Simulation summary

Q: What does ωB97M-V//PBE0-D3(BJ) give for the gas-phase reaction Ga(acnac) → Ga + acnac (acnac: 4-methylamino-3-penten-2-onato) (remark: not checked against measurements)?
A: The bond dissociation enthalpy at 298 K is 393.6 kJ/mol, the Gibbs energy of reaction at 298 K and 1 bar is 349 kJ/mol, the Gibbs energy of reaction at 500 K and 1 bar is 320 kJ/mol and the Gibbs energy of reaction at 700 K and 1 bar is 290 kJ/mol.

Q: What does ωB97M-V//PBE0-D3(BJ) give for the gas-phase reaction Zr(NMe2)4(py) → Zr(NMe2)4 + pyridine (py: pyridine) (remark: not checked against measurements)?
A: The bond dissociation enthalpy at 298 K is 60.5 kJ/mol, the Gibbs energy of reaction at 298 K and 1 bar is 7 kJ/mol, the Gibbs energy of reaction at 500 K and 1 bar is -31 kJ/mol and the Gibbs energy of reaction at 700 K and 1 bar is -68 kJ/mol.

Task: estimate the r2SCAN-D4//PBE0-D3(BJ) result for the gas-phase reaction Cu(hfac)2(SMe2) → Cu(hfac)2 + Me2S (hfac: hexafluoroacetylacetonato) (remark: this method missed its lab check).
Answer: bond dissociation enthalpy at 298 K 54.5 kJ/mol

Q: What does PBE0-D3(BJ) give for the gas-phase reaction Mg(tBu)Cl → MgCl + tBu (remark: not checked against measurements)?
A: The bond dissociation enthalpy at 298 K is 180.7 kJ/mol and the reaction entropy at 298 K and 1 bar is 172 J/(mol K).

Q: What does r2SCAN-D4//PBE0-D3(BJ) give for the gas-phase reaction SiMe3(SiH3) → SiMe3 + SiH3?
A: The bond dissociation enthalpy at 298 K is 303.3 kJ/mol.

Q: What does ωB97M-V//PBE0-D3(BJ) in PySCF give for the gas-phase reaction BCl3(PH3) → BCl3 + PH3 (remark: this method missed its lab check)?
A: The bond dissociation enthalpy at 298 K is 20.4 kJ/mol.

Q: What does ωB97M-V//PBE0-D3(BJ) give for the gas-phase reaction BiMe2(NiPr2) → BiMe2 + NiPr2 (remark: not checked against measurements)?
A: The bond dissociation enthalpy at 298 K is 171.9 kJ/mol, the Gibbs energy of reaction at 298 K and 1 bar is 114 kJ/mol, the Gibbs energy of reaction at 500 K and 1 bar is 75 kJ/mol and the Gibbs energy of reaction at 700 K and 1 bar is 36 kJ/mol.

Q: What does PBE0-D3(BJ) give for the gas-phase reaction Ir(CO)3(NO) → Ir(CO)2(NO) + CO (remark: not checked against measurements)?
A: The bond dissociation enthalpy at 298 K is 135.8 kJ/mol and the reaction entropy at 298 K and 1 bar is 163 J/(mol K).

Task: estimate the ωB97M(2)//PBE0-D3(BJ) result for the gas-phase reaction MgCp2(NCMe) → MgCp2 + MeCN (NCMe: acetonitrile) (remark: not checked against measurements).
Answer: bond dissociation enthalpy at 298 K 16.9 kJ/mol

Task: estimate the ωB97M-V//PBE0-D3(BJ) result for the gas-phase reaction AlMe2(NMe2) → AlMe(NMe2) + Me (remark: not checked against measurements).
Answer: bond dissociation enthalpy at 298 K 362.5 kJ/mol, Gibbs energy of reaction at 298 K and 1 bar 316 kJ/mol, Gibbs energy of reaction at 500 K and 1 bar 284 kJ/mol and Gibbs energy of reaction at 700 K and 1 bar 251 kJ/mol

Q: What does PBE0-D3(BJ) give for the gas-phase reaction SeMe(nPr) → SeMe + nPr?
A: The bond dissociation enthalpy at 298 K is 251.8 kJ/mol and the reaction entropy at 298 K and 1 bar is 174 J/(mol K).

Task: estimate the ωB97M(2)//PBE0-D3(BJ) result for the gas-phase reaction Sb(CF3)3 → Sb(CF3)2 + CF3.
Answer: bond dissociation enthalpy at 298 K 230.9 kJ/mol